Simulation summary

| crystal | symmetry | system | method | remark | result |
|---|---|---|---|---|---|
| MgGa₂ | P6₃/mmc, no. 194 | - | r²SCAN | - | pressure shift rate of the highest-frequency vibrational mode 5.8 cm-1/GPa; mode Grüneisen parameter of the highest-frequency phonon 1.57; minimum mode Grüneisen parameter for frequencies at or above 50 cm-1 1.0; bulk modulus (K) 61 GPa |
| ScSi₄B₁₈C | C2/m, no. 12 | 600 K | r²SCAN | - | lattice thermal conductivity along the a axis 8.2 W/(m·K); lattice thermal conductivity along the b axis 4.7 W/(m·K); c-axis lattice thermal conductivity 7.6 W/(m·K) |
| SrTe₂F₁₀ | C2/c, no. 15 | - | r²SCAN and r²SCAN+rVV10 | - | frequency of the highest polar LO mode 634 cm⁻¹ |
| Ta2C | Pnnm | - | PBEsol + spin-orbit coupling | - | plasma energy ħω_p 2.5 eV; r.m.s. band velocity at the Fermi level 0.37 ×10⁶ m/s; ħω_ln 22 meV; ħω̄_2 36 meV; λ⟨ω²⟩ 280 meV²; phonon energy ħω where cumulative λ(ω) reaches λ/2 19 meV |
| MgSiF₆ | R-3, no. 148 | free carriers (electrons) | HSE06 + spin-orbit coupling | - | Seebeck coefficient S at T = 900 K and doping concentration 1e+18 cm⁻³ -561 μV/K; Seebeck coefficient S at T = 900 K and doping concentration 1e+19 cm⁻³ -364 μV/K; Seebeck coefficient S at T = 900 K and doping concentration 1e+20 cm⁻³ -178 μV/K |
| K₂ZnGe₂O₆ | C222₁, no. 20 | - | r²SCAN | without LO-TO splitting | top zone-centre optical mode 861 cm⁻¹ |
| Sr₂SnTe₂S₂ | P2₁/m, no. 11 | free carriers (electrons) | HSE06 + spin-orbit coupling | - | highest power factor normalised by the relaxation time at 900 K with a Seebeck coefficient of magnitude no less than 100 microvolts per K 34 ×10¹⁰ W/(m K² s) |
| K₂PO₂N | Cmcm, no. 63 | - | r²SCAN | has imaginary modes; without LO-TO splitting | top zone-centre optical mode 1277 cm⁻¹ |